Simulation summary

With r2SCAN, we obtain for VPd<sub>2</sub>Se<sub>4</sub> (space group C2/m, #12) a Néel point of 106 K, a mean-field ordering temperature of 144 K, a paramagnetic Curie–Weiss temperature of -113 K and a magnon bandwidth of 58 meV.
Calculations on RuTlKO<sub>4</sub> (space group P-1, #2) with r²SCAN+rVV10 yield an abs(m<sub>spin</sub>) on Ru (SOC) of 0.77 Bohr magnetons.
With r2SCAN, we obtain for ZnAu<sub>2</sub>Sr<sub>2</sub> (space group Immm, #71) a magnitude of e²qQ/h at the Au site of 296 MHz and a highest pure quadrupole resonance frequency of gold of 148 MHz.
With r2SCAN, we obtain for the 197Au Mössbauer resonance in AuCu<sub>2</sub>Sc<sub>8</sub> (space group C2/m, #12) an Au quadrupole splitting of 1.10 mm/s, a V<sub>zz</sub> at the Au nucleus of 10.0 ×10²¹ V/m² and a (V<sub>xx</sub> − V<sub>yy</sub>)/V<sub>zz</sub> at the Au site of 0.50.
With r²SCAN+rVV10 and r²SCAN, we obtain for Al<sub>2</sub>InAg<sub>3</sub>Se<sub>6</sub> (space group I-4, #82) a h⁺ polaron eff. mass of 0.81 m_0.
With r2SCAN, we obtain for SnAuTi<sub>4</sub>C<sub>2</sub> (space group P-6m2, #187) a V<sub>zz</sub> at the C nucleus of 0.13 ×10²¹ V/m².
With HSE06, we obtain for AmNa<sub>2</sub>S<sub>3</sub> (space group C2/m, #12) a calculated bandgap energy of 0.42 eV.
Calculations on Sr3Ca2P3 (space group P63/mcm) with r²SCAN+rVV10 yield a total magnetic moment per atom of 0.00 μB per atom.